Computed values

According to DFT-r2SCAN, trigonal Nb<sub>2</sub>SnBa<sub>3</sub>O<sub>9</sub> (P-3m1) has a n(Nb 4d) per atom summed over filled states of 2.6, a barycentre of the filled part of the Nb 4d band referenced to the valence band edge E<sub>v</sub> of -5.49 eV, a n(O 2p) per atom summed over filled states of 5.0 and a barycentre of the filled part of the O 2p band referenced to the valence band edge E<sub>v</sub> of -4.13 eV.
According to DFT-r2SCAN, orthorhombic Ni<sub>2</sub>Mn (Pnma) has a n(Mn 3d) per atom summed over filled states of 5.7, a Mn 3d-band center vs. E<sub>F</sub> (occupied states) of -2.60 eV, a n(Ni 3d) per atom summed over filled states of 8.8 and a Ni 3d-band center vs. E<sub>F</sub> (occupied states) of -2.18 eV.
According to r2SCAN+U, monoclinic PdCuP<sub>2</sub>O<sub>7</sub> (C2/c) has a n(O 2p) per atom summed over filled states of 5.0 and a barycentre of the filled part of the O 2p band referenced to the valence band edge E<sub>v</sub> of -4.35 eV.
At the DFT-r2SCAN level, hexagonal Zr<sub>5</sub>Si<sub>3</sub>N (P6<sub>3</sub>/mcm) shows a n(Zr 4d) per atom summed over filled states of 3.0, a Zr 4d-band center vs. E<sub>F</sub> (occupied states) of -2.31 eV, a n(Si 3p) per atom summed over filled states of 3.0, a Si 3p-band center vs. E<sub>F</sub> (occupied states) of -2.70 eV, a n(N 2p) per atom summed over filled states of 4.1 and a N 2p-band center vs. E<sub>F</sub> (occupied states) of -4.41 eV.